| crystal | space group | theory | shear modulus [GPa] | Young's modulus [GPa] |
|---|---|---|---|---|
| rhombohedral Cs4ZnP2 | R-3m | r2SCAN meta-GGA | 6 | 17 |
| Hg2GeTe4 | I-4 | r2SCAN+rVV10 | 16 | 42 |
| tetragonal HfTa3Ga2 | P4/mmm | r2SCAN meta-GGA | 64 | 171 |
| inverse trirutile Cr2WO6 | - | r2SCAN meta-GGA | 114 | 295 |
| tetragonal TiPd2Be | P4/mmm | r2SCAN meta-GGA | 84 | 217 |
| hexagonal ScBC | P63/mmc | r2SCAN meta-GGA | 225 | 510 |
| hexagonal HfBeSi | P63/mmc | r2SCAN meta-GGA | 127 | 298 |
| rhombohedral Sc2HfN2 | R-3m | r2SCAN meta-GGA | 69 | 178 |
| triclinic FeSc7W12O48 | P1 | r2SCAN meta-GGA | 25 | 61 |
| hexagonal Hf2Sn | P63/mmc | r2SCAN meta-GGA | 60 | 155 |
| trigonal KLaAu2Sb2 | P-3m1 | r2SCAN meta-GGA | 23 | 58 |
| tetragonal FeNi4 | I4/m | r2SCAN meta-GGA | 94 | 245 |
| tetragonal GdSb2O4I | P4/mmm | r2SCAN meta-GGA | 42 | 105 |
| cubic Ni6PtSb | Fm-3m | DFT (PBEsol) | 82 | 219 |
| triclinic FeTi16Sn3O40 | P1 | r2SCAN meta-GGA | 96 | 248 |
| HoPdIn | P-62m | r2SCAN meta-GGA | 32 | 86 |
| tetragonal NaInSe2 | I-42d | r2SCAN+rVV10 | 6 | 18 |
| trigonal KAg3Mn(CN)6 | P312 | r2SCAN meta-GGA | 8 | 22 |
| ScHfSn | P4/nmm | r2SCAN meta-GGA | 39 | 102 |
| orthorhombic Tb2Ni2Sn | Immm | r2SCAN meta-GGA | 32 | 86 |
| triclinic Rh3BSb | P-1 | r2SCAN meta-GGA | 72 | 192 |
| monoclinic Sr16Co7CrNb8O48 | C2/m | r2SCAN+U | 97 | 245 |
| MgMn2SnO6 | R3 | r2SCAN+U | 78 | 202 |
| monoclinic MnRh16Pt7 | Cm | r2SCAN meta-GGA | 134 | 345 |